{"compound": "Pb3S2Se", "space_group": "P-3m1, no. 164", "system": "(11-20) surface plane, film 4.2 angstroms in thickness", "method": "LAK", "calculated smallest direct gap [eV]": 2.150}
{"compound": "PbSO3", "space_group": "P21/m", "system": "(010) surface, 10.8 Å film", "method": "HSE06@PBE", "electron affinity [eV]": 2.71}
{"compound": "AlCuNi", "space_group": "P3m1, no. 156", "system": "(11-20) surface plane, film 6.7 angstroms in thickness", "method": "PBE", "mean distance to the nearest neighbour [Å]": 2.421, "distance between the film's outermost nuclei [Å]": 5.762, "shortest distance between two atoms [Å]": 2.333}
{"compound": "BN", "space_group": "Fmm2, no. 42", "system": "isolated sheet, 2 layers thick", "method": "rev-vdW-DF2", "cleavage energy [J/m²]": 0.36}
{"compound": "B19 IrW", "system": "(100) surface plane, film 4.4 angstroms in thickness", "method": "WC", "density of states within about 0.2 eV of the Fermi level [states/eV per atom]": 0.880}
{"compound": "Ni2Ge", "space_group": "P63/mmc, no. 194", "method": "PBE", "density of states within about 0.2 eV of the Fermi level [states/eV per atom]": 0.594}
{"compound": "alpha-AlCaF5", "space_group": "C2/c, no. 15", "system": "neutral Al vacancy, 28-atom host supercell", "method": "optB88-vdW", "net spin moment of the cell [μB]": 3, "largest spin moment on one atom [μB]": 0.647}
{"compound": "delta-ZnCl2", "system": "(100) surface plane, film 6.4 angstroms in thickness", "method": "TPSS", "electron affinity [eV]": 2.73}
{"compound": "Pd2YSb2", "space_group": "P4/nmm, no. 129", "system": "(100) surface plane, film 4.5 angstroms in thickness", "method": "PBE", "surface energy [J/m²]": 0.55}
{"compound": "AlGaN2", "space_group": "P3m1, no. 156", "system": "In atom occupying a Ga lattice site (site 1 of 2), substituted fraction x = 1/8", "method": "PBEsol", "lattice constant a [Å]": 3.169, "lattice constant c [Å]": 10.26, "mean distance from the doped site to its 4 nearest neighbours [Å]": 2.087, "change in volume per atom [%]": 2.149}
{"compound": "AlScN2", "space_group": "P-6m2, no. 187", "system": "(11-20) surface plane, film 5.2 angstroms in thickness", "method": "PBE", "remark": "doubtful: it includes the strain energy of another functional's geometry", "surface energy [J/m²]": 1.34}
{"compound": "KInS2", "space_group": "R-3m", "system": "neutral K vacancy, 28-atom cell, from the pure elements", "method": "r2SCAN", "remark": "doubtful: it includes the strain energy of another functional's geometry", "formation energy [eV]": 3.61}
{"compound": "BiSb3S3Te3", "space_group": "P1, no. 1", "system": "neutral interstitial Li, vs. pure elements, 30 atoms/cell", "method": "PET-OMat-S+D3(BJ) (machine-learned potential)", "formation energy [eV]": -1.24}
{"compound": "bcc Cr", "system": "(110) surface plane, film 16.1 angstroms in thickness", "observed": "Cr (α, bcc, Im-3m): work function = 4.5 eV", "method": "PBE", "remark": "doubtful", "work function [eV]": 4.83}
{"compound": "C", "space_group": "R-3m, no. 166", "system": "isolated sheet, 1 ML", "method": "LDA", "cleavage energy [J/m²]": 0.24}
{"compound": "NbTaB2", "space_group": "Amm2, no. 38", "method": "PET-OMAD-S (machine-learned potential)", "bulk modulus [GPa]": 247}
{"compound": "Ni4MgS6", "space_group": "R-3, no. 148", "system": "(0001) surface plane, film 16.0 angstroms in thickness", "method": "LDA", "density of states within about 0.2 eV of the Fermi level [states/eV per atom]": 0.678}
{"compound": "KHg2", "space_group": "Imma", "system": "(110) surface, 6.5 Å film", "method": "LDA", "remark": "doubtful: it includes the strain energy of another functional's geometry", "surface energy [J/m²]": 0.43}
{"compound": "Ag2Pt3", "space_group": "C2/m, no. 12", "method": "PET-MAD-S 1.6 (machine-learned potential)", "formation energy [eV per atom]": 0.05}
{"compound": "FeNi3", "space_group": "I4/mmm, no. 139", "system": "(100) surface plane, film 7.0 angstroms in thickness", "method": "r2SCAN", "magnetic moment [μB per atom]": 1.29}
{"compound": "B1 InN", "system": "(001) surface plane, film 16.3 angstroms in thickness", "method": "PBEsol", "mean distance to the nearest neighbour [Å]": 2.314, "distance between the film's outermost nuclei [Å]": 13.93, "shortest distance between two atoms [Å]": 2.302}
{"compound": "HfTaSe4", "space_group": "C2/m", "system": "sheet, 2 layers", "method": "LDA", "density of states within about 0.2 eV of the Fermi level [states/eV per atom]": 0.348}
{"compound": "Zn2STe", "space_group": "R3m, no. 160", "system": "Cl atom occupying a S lattice site, substituted fraction x = 1/7", "method": "SevenNet-l3i5 (machine-learned potential)", "substitution energy [eV]": -0.06}
{"compound": "Al2InP3", "space_group": "P3m1, no. 156", "system": "(11-20) surface plane, film 6.0 angstroms in thickness", "method": "PBE", "surface energy [J/m²]": 0.79}